crystal & space group & system & functional & remark & result \\
\hline
amorphous In-Zn oxide (In:Zn = 5:1) & - & O atom (bonded to 3 In and 1 Zn; 3.06 Å from the defect) at interstitial H (charge -1; as a hydroxyl; nearest metals Zn at 2.4 Å, Zn at 2.5 Å, In at 2.7 Å, In at 2.7 Å and In at 3.5 Å) & DFT (r2SCAN) & such values missed their lab check; a learned potential made the glass; it may ionize in a larger cell; metals trap two of the electrons, and in HSE06 such forms are almost never as stable as charge +1; includes a lasting rearrangement of the glass; the sign means little, as η is near 1 & nuclear quadrupole coupling constant C_Q of ¹⁷O -3.07 MHz; quadrupolar asymmetry 0.92 \\
tetragonal (P42/nmc) ZrO2 with Ge on 6.25% of the cation sites & - & clamped to the polar phase's (001) plane at +2% biaxial strain, in its own lowest orientation, one quasi-random Zr30Ge2O64 cell & DFT (LDA) & not checked against measurements; the tetragonal cell is distorted, and is tetragonal only on average & pseudocubic lattice parameter, shortest axis 4.992 Å; median of the three pseudocubic lattice parameters 5.098 Å; maximum pseudocubic lattice parameter 5.333 Å \\
gas-phase elimination of atomic oxygen from MoO(NH2)⁺ yielding Mo(NH2)⁺ & - & - & ωB97M-V//ωB97X-D3(BJ) & not checked against measurements & 0 K dissociation energy 5.63 eV \\
amorphous indium-zinc oxide (1:1 In:Zn) & - & Zn atom (bonded to 4 O at 1.91 to 2.02 Å), sample 3, generated by quenching, no defect introduced & r2SCAN with semicore states & such values missed their lab check; a learned potential made the glass & zinc-67 quadrupolar coupling C_Q 10.6 MHz \\
substitutional Pd at the Ti site 1.0 Å below the Si-terminated C54-TiSi2(111) surface & - & lattice parameters a < b < c & r2SCAN+rVV10 on rescaled rev-vdW-DF2 geometries & the same calculation in rev-vdW-DF2 missed its lab check on pure metals; the clean surface is partly reconstructed & Pd-for-Ti substitution energy vs. solid palladium and titanium 0.67 eV; solute segregation energy (zero at the corresponding site 4.7 Å deep, negative where this site is more stable) -1.14 eV \\
InGaZnO4 (amorphous, quench rate = 270 K/ps) & - & O vacancy (charge +1) & HSE06 on r2SCAN geometries & not checked against measurements; a learned potential made the glass; such forms are almost never the stable ones; some sites may ionize in a larger cell; some sites aren't minima in HSE06; some sites ionize in HSE06 & second-moment width √M2 of the whole EPR spectrum from In, Ga and H hyperfine couplings (mean value for 26 sites) 205.0 mT; lowest root-mean-square width of the overall ESR hyperfine envelope from In, Ga and H nuclei among 26 sites 9.4 mT; maximum standard deviation of the full EPR spectrum due to In, Ga and H hyperfine coupling among 26 sites 576.0 mT; 1σ spread over 26 sites in the rms width of the full EPR spectrum due to In, Ga and H hyperfine splittings 163.2 mT \\
*SiClF → *SiF + *Cl on the Si/Ti-terminated Ti5Si3(0001) facet & - & - & optB88-vdW//rev-vdW-DF2 & the same calculation in rev-vdW-DF2 missed its lab check; the program warned about an electronic state; the barrier may be too low, as DFT didn't follow the whole path & activation energy (Ea) relative to the adsorbed reactant state 0.48 eV \\
monoclinic HfO2 & - & S_O, 3-coordinate O site, mean O–Hf bond length 2.08 Å, spin-only moments 0 μB (charge +6) and 1 μB (charge +5), charge +5 in a higher-lying local minimum & HISS & it has rearranged away from the named sites; the same atoms are lower as another defect; one charge is never the lowest (negative U); an unsure charge correction; the carrier changes its orbital on the way; such barriers missed their lab check, and real ones can be far lower & Marcus barrier for conduction-band electron capture by the +6 charge state 0.05 eV \\
beta-Si3N4 & - & Sb_N, charge +1, spin 1/2, on the N site with 3 Si at a mean 1.74 Å, about Cs symmetry, nucleus: Si with 4 N at 1.72 to 1.74 Å, 4.17 Å from the atom with the most spin, mean of 2 alike & PBEsol on HSE06 geometries & this charge is never the stable one; the isotropic part lacks core polarization & ²⁹Si a_iso -11.8 MHz; A_dip(²⁹Si) (A∥ = A_iso + 2A_dip) -1.05 MHz \\
amorphous phase of In-Ga-Zn-O with 4:2:3 cation stoichiometry & - & O atom (bonded to 2 In and 1 Ga; 3.96 Å from the defect) at interstitial H (charge -1; as H on metal; nearest metals In at 1.9 Å, In at 1.9 Å, Ga at 2.8 Å, Ga at 2.9 Å and In at 3.2 Å) & LAK on r2SCAN geometries & such values missed their lab check; a learned potential made the glass; usually not the lowest form at this charge & nuclear quadrupole coupling constant C_Q of ¹⁷O 4.55 MHz \\
acetylacetone (enol) adsorbed on α-cristobalite SiO2(101) with 2.4 OSiMe3 and 2.4 OH per nm² & - & adsorbed as the whole molecule, 0.61 per square nanometre & r2SCAN+rVV10 & distant slab atoms move, so it may depend on the cell's size; one of several forms of this termination; at best metastable, as a reacted form is lower in r2SCAN+rVV10 & length of the shortest O-H···O H-bond, measured from the surface H atom to the acceptor 1.71 Å; largest adsorption-induced change in C-C bond length -0.016 Å; largest Δd(C-O) on adsorption 0.012 Å; largest Δd(O-H) on adsorption -0.012 Å \\
amorphous gallium-zinc oxide (2:1 Ga:Zn) & - & O atom (neighbours Ga at 1.83 Å (which has 4 O), Ga at 1.83 Å (4 O), Zn at 2.07 Å (4 O); 2.55 Å from the defect) at an O vacancy (charge +1; the missing O was bonded to 2 Ga and 2 Zn; nearest metals Ga at 2.2 Å, Ga at 2.3 Å, Zn at 2.4 Å, Zn at 2.6 Å and Ga at 3.5 Å) & HSE06 on r2SCAN geometries & not checked against measurements; a learned potential made the glass; this form is never the stable one in HSE06 & isotropic hyperfine interaction constant of the ¹⁷O nucleus -36.9 MHz; ¹⁷O hyperfine tensor eigenvalue closest to zero -29.4 MHz; principal ¹⁷O HFCC (middle in magnitude) -29.6 MHz; principal value of A(¹⁷O) with the largest magnitude -51.7 MHz \\
Co(iPr-amd)2 adsorbed on Si-terminated CoSi2(111) precovered with 5.4 Cl per nm² & - & 1.49 nm² cell, iPr-amd: N,N'-diisopropylacetamidinate & RPBE//rev-vdW-DF2 & the same calculation in rev-vdW-DF2 missed its lab check on clean surfaces; includes a transfer of charge that depends on the cell, and is probably overstated; may be bound too weakly, as this method favours another spin & Ead (negative = bound) -0.47 eV \\
L12 NbRu3 & - & - & PBEsol + Boltzmann transport & the same calculation in r2SCAN missed its lab check; the mean free path is too short for Boltzmann transport to be reliable & electron mean free path λ at 295 K, from the ρλ product and the phonon-limited resistivity 4.00 nm; current-weighted electron mean free path at 295 K 5.23 nm \\
F/a-Al2O3 at 7.2 F atoms nm⁻² & - & surface Al atom (bonded to 4 O; 2.7 Å below the surface's top heavy atom) & HSE06 ΔSCF on r2SCAN+rVV10 geometries & its lab check passed, but had no case like this; one small patch, and a learned potential made the glass; the surface is metastable, as it has a lower form; its calibration, in a metal, may not carry over & Al 2p3/2 XPS binding energy on the vacuum scale with single-line experimental calibration 81.54 eV \\
Cl-passivated Si(100)-2×1 surface (one Cl per dimer atom) relative to amorphous HfO2 with 6.7 OH groups per nm² & - & initial uptake of MoO2Cl2 after the inhibitor butanethiol (100 Pa; a full layer wherever it stays), precursor partial pressure 10 Pa & transition-state theory on rev-vdW-DF2//r2SCAN+rVV10 (no better than guessing on published processes) & this method missed its lab check on sticking probabilities; first steps on ideal surfaces, not a film's selectivity; one patch of a glass that a learned potential made; the limits are for a further step that takes 1 s or no time; this approach missed its lab check on selectivity & lower-limit uptake-rate ratio of chlorine-passivated silicon to HfO2 at 250 °C (log10 scale) -14.3; upper bound on log10 of the ratio of the uptake rate on Cl-terminated Si to that on HfO2 at 250 °C -3.4 \\
the gas-phase reaction TaH(NMe2)4 → Ta(NMe2)3 + HNMe2 & - & - & ωB97M-V//PBE0-D3(BJ) & not checked against measurements; the saddle lies below the separated products & ΔH‡ (298 K), one step 210.7 kJ/mol; Δ‡G (one step, 298 K, 1 bar) 207 kJ/mol; Δ‡G (one step, 500 K, 1 bar) 206 kJ/mol; Δ‡G (one step, 700 K, 1 bar) 207 kJ/mol \\
bare Ru(0001) & - & reaction C5H14NSi* + NH3 → SiMe3(NMe2) + NH2* at a full inhibitor layer of (dimethylamino)trimethylsilane (bound by SiMe3(NMe2) → SiC5H14N* + ½ H2; 1.9 per nm²), 1.57 nm² cell & r2SCAN+rVV10 & - & net Bader charge of the reacting C atom at the TS -1.18 e; net Bader charge of the reacting H atom at the TS 0.40 e \\
gas-phase reaction SiHF3 → SiHF2 + F & - & - & a collision-limit estimate on PBE0-D3(BJ) & not checked against measurements & log10(k∞,max/s⁻¹) at 200 °C -54.1; log10(k∞,max/s⁻¹) at 300 °C -41.5; log10(k∞,max/s⁻¹) at 400 °C -32.7 \\
amorphous In-Ga-Zn oxide (In:Ga:Zn = 1:1:4) & - & O atom (neighbours Ga at 1.81 Å (which has 4 O), Zn at 1.94 Å (4 O), Ga at 1.98 Å (4 O); 2.94 Å from the defect) at an O vacancy (charge 0; the missing O was bonded to 1 In, 1 Ga and 2 Zn; nearest metals Ga at 1.6 Å, Zn at 1.7 Å, In at 2.4 Å, Zn at 2.6 Å and Zn at 3.3 Å), 1 eV broadening, energy scale calibrated to ZnO's measured peak & r2SCAN with a full core hole & not checked against measurements; a learned potential made the glass & O K-edge absorption cross section at the 1st of 3 peaks 0.73 Mb; O K-edge absorption cross section at the 2nd of 3 peaks 1.08 Mb; σ_abs at the 3rd of 3 O K-edge peaks 0.39 Mb \\
wurtzite Al0.67Sc0.33N(0001) film sandwiched between Ti-terminated TiN(111) electrodes under short-circuit conditions & - & 8 cation planes thick, ordered alloy with zigzag chains of the rarer cation, rock-salt TiN strained to fit the film, abrupt single-domain model, with 1/3 N removed for each outermost cation at its top interface, polarized away from the top interface & PBEsol on r2SCAN+rVV10 geometries & the same calculation in HSE06 missed its lab check; the electrode is strained by up to 5.6%; a band edge may be pinned at the Fermi level & electron barrier height for polarization directed away from the interface 0.27 eV; n-type Schottky barrier with polarisation pointing towards the interface 1.54 eV; p-type SBH (polarization away from the interface) 2.63 eV; hole Schottky barrier height with polarization pointing toward the interface 1.36 eV \\
aqueous equilibrium [SnCl3]⁻ + Cl⁻ ⇌ [SnCl4]²⁻ & - & - & DLPNO-CCSD(T)/CBS//B3LYP-D4 plus ωB97M-V/SMD solvation with no outer waters & the same calculation in ωB97M-V/SMD missed its lab check; the method's mean absolute error on like measurements is 9.5 log units & log K for binding at 25 °C -2.2 \\
Mo2C & Pbcn & neutral Mo vacancy, removed Mo referred to the pure element & PBEsol on rescaled r2SCAN geometries & not checked against measurements & energy of formation 2.91 eV \\
adsorbate-free AlN(10-10) & - & etch step *NH2 + *NH → *N + NH3(g) (NH3 forming from NH2 and a neighbouring NH; once the site has reacted with 3 HF), in-plane supercell area: 0.93 nm2 & ωB97M-V//r2SCAN+rVV10 & not checked against measurements; the initial surface may have a lower form & reaction barrier 3.28 eV; energy barrier of the back reaction from the adsorbed products 0.47 eV \\